Compound, Space group, System, Theory, Remark, Result
LaTa3O9, Pnma, interstitial Ta, DD-RSH-CAM, -, trap level Et − Ev (5+/3+) 3.47 eV; trap depth Ec − Et (5+/3+) 1.82 eV
4H-SiC, "P6_3mc, hexagonal", Be–Ge complex (Be_Si–Ge_Si), HSE06, Be_Si–Ge_Si(+1) may not be converged; at or just beyond a band edge in HSE06, trap level Et − Ev (+/0) -0.08 eV; trap depth Ec − Et (+/0) 3.22 eV
hexagonal BaPtO3, "P6_3mc, hexagonal", "(10-10) slab, Ba-terminated, with O beneath", r2SCAN, -, "surface relaxation Δz of the outer Ba atoms (relative to the slab center, outward positive) -0.27 Å"
hexagonal SrCuSb, "P6_3/mmc, hexagonal", "Cu self-interstitial (Cu_i), defect formation energy minimized over growth conditions", r2SCAN+rVV10 with HSE06 band edges, -, formation energy for EF in the middle of the band gap 2.15 eV
orthorhombic Sr2ZrTe4, "Pbam, orthorhombic", "(011) slab, Te-terminated, with Sr beneath, from the bulk band edges", r2SCAN+rVV10, -, ionisation energy 4.43 eV
hexagonal BaAgAs, "P6_3/mmc, hexagonal", "K at the Ba position (K_Ba), defect formation energy minimized over growth conditions", r2SCAN+rVV10 with HSE06 band edges, -, "formation energy (charge 0, Fermi level at VBM) 0.00 eV; formation energy (charge -1, Fermi level at VBM) 0.00 eV"
cubic ordered AlSb0.75As0.25, "P-43m, cubic", "(210) slab, terminated by a half-occupied layer of Al, with 2 Sb beneath, from the bulk band edges", HSE06, -, ionisation energy 5.25 eV
Ni0.75Zn0.25TiO3, "R-3, rhombohedral", randomly substituted solid solution, r2SCAN+U, -, average first-neighbour Ni–O interatomic distance 2.08 Å; average first-neighbour Zn–O interatomic distance 2.12 Å
monoclinic BiSb7Te12, "C2/m, monoclinic", Bi monovacancy (V_Bi), HSE06, -, trap level Et − Ev (0/−) 0.00 eV; trap depth Ec − Et (0/−) 0.48 eV; trap level Et − Ev (−/2−) 0.00 eV; trap depth Ec − Et (−/2−) 0.48 eV; trap level Et − Ev (2−/3−) 0.00 eV; trap depth Ec − Et (2−/3−) 0.48 eV
orthorhombic-I ZrO2, -, "(001) slab, O-terminated, with O and Zr beneath", r2SCAN, -, "surface relaxation Δz of the outer O atoms (relative to the slab center, outward positive) -0.19 Å"
monoclinic CaGe2O5, -, "O monovacancy (V_O), Wyckoff position 4e at (0, 0.07, 0.25)", HSE06, further charges may be stable, trap level Et − Ev (2+/0) 3.03 eV; trap depth Ec − Et (2+/0) 1.60 eV; trap level Et − Ev (0/2−) 4.12 eV; trap depth Ec − Et (0/2−) 0.51 eV
LaF3, P-3c1, "(10-11) surface, ending in F over half a plane of F, half a plane of F and La, from the bulk band edges", HSE06, -, electron affinity 0.11 eV
monoclinic InGaZnO4, "P2/m, monoclinic", "Li–vacancy complex (Li_Zn–V_In), atomically ordered alloy", HSE06, Li_Zn–v_In(+1) can rearrange into a lower defect; the host may rearrange around Li_Zn–v_In(+1); a lower state of Li_Zn–v_In(+1) may be missing; Li_Zn–v_In can rearrange into a lower defect; shallow levels aren't counted, highest stable charge state 1 e
HgSe0.238Te0.762, P3221, random alloy, HSE06, -, computed bandgap 1.08 eV
LiCa3OsO6, R-3c, "Ca and Li on each other's sites, charge: 0", r2SCAN, -, formation energy of a close antisite pair 1.41 eV
monoclinic Ca2PtSnO6, "P2_1/c, monoclinic", Er at the Ca position (Er_Ca), r2SCAN with HSE06 band edges, further charges may be stable, "ZPL energy for hole capture by the 0 charge state 2.21 eV; Franck–Condon shift for hole capture at charge 0 0.81 eV; average phonon energy for hole capture in charge state 0 61 meV; S (Huang–Rhys, lower bound) for h⁺ capture at q = 0 13.3; classical nonradiative hole-trapping barrier (defect charge 0 before capture) 0.60 eV; peak photon energy emitted if hole capture by the 0 charge state is radiative 1.40 eV"
CsAg3Se2, C2/m, "(001) surface, ending in Cs over Se", r2SCAN+rVV10, -, direction-averaged surface stress (tensile positive) 0.2 N/m
cubic AlAs, -, C–vacancy complex (C_As–V_As), r2SCAN, -, "pair binding energy ((C_As–V_As)^2+ formed from C_As^- + V_As^3+, positive = bound) 1.17 eV; pair binding energy ((C_As–V_As)^0 formed from C_As^- + V_As^+, positive = bound) 0.58 eV; pair binding energy ((C_As–V_As)^2- formed from C_As^- + V_As^-, positive = bound) -0.20 eV"
2H-MoS2, -, F–W complex (F_S–W_Mo), HSE06, -, "pair binding energy (Fermi energy at the valence band edge, positive = bound) -0.06 eV; pair binding energy (Fermi energy at mid-gap, positive = bound) -0.02 eV; pair binding energy (Fermi energy at the conduction band edge, positive = bound) -0.04 eV; pair binding energy (neutral defects, positive = bound) -0.02 eV"
wurtzite InP, P63mc, "N on P's site, in the growth that favours it most", r2SCAN+rVV10 with HSE06 band edges, -, formation energy for EF in the middle of the band gap 1.49 eV
tetragonal MgZn2F6, "P4_2/mnm, tetragonal", "(100) slab, terminated by 3 F, with MgZn2 beneath, from the bulk band edges", r2SCAN, -, ionisation energy 9.34 eV
triclinic Li2CuW2O8, "P-1, triclinic", "(2-10) slab, terminated by O (out of CuO4), with Li (out of LiO2), 2 O (out of LiO2), W, CuO3 (out of CuO4) and W beneath, from the bulk band edges", r2SCAN, -, electron affinity 5.77 eV
monoclinic Ni5Ge3, "C2/c, monoclinic", "(131) slab, Ni10Ge6-terminated, with Ge beneath", r2SCAN, -, surface energy σ 1.47 J/m2
TaS2Br, Cmcm, -, r2SCAN+rVV10, -, energy cost of exfoliation per unit area (ΔE_exf) 21.4 meV Å⁻²; E_exfol/atom 70 meV per atom; monolayer ionization energy 5.64 eV; electron affinity EEA of the free-standing monolayer 4.54 eV